Q: What does GGA-PBEsol give for VTiSr2Te6 (P-3m1)?
A: The density of states within about 0.2 eV of the Fermi energy is 0.784 states/eV per atom, the spin polarization P close to the Fermi level is 36.72 % and the largest single-site spin moment (m_max) is 1.175 μ_B.